Simulation summary

| compound | symmetry | system | theory | remark | electronic density of states near the Fermi level (within about 0.4 eV) [states/eV per atom] |
|---|---|---|---|---|---|
| Hf2Mn3Ge | R-3m | neutral hafnium vacancy (VHf), supercell of 24 atoms | TM | doubtful | 1.074 |
| La2CoPdC | P4/mmm | - | r²SCAN | - | 0.508 |